Calculated properties

Calculations on RuO$_4$ on low-cristobalite SiO$_2$(101) with OSiMe3 and OH densities of 2.4 and 2.4 per nm², respectively (coverage 0.61 × 10¹⁴ cm⁻², molecular state) with r2SCAN+rVV10 (remark: one of several forms of this termination; at best metastable, as a reacted form is lower in r2SCAN+rVV10) yield a smallest H-acceptor separation among surface-donated O-H···O hydrogen bonds of 2.06 Å and a largest change in d(Ru–O) from the free to the adsorbed molecule of 0.007 Å.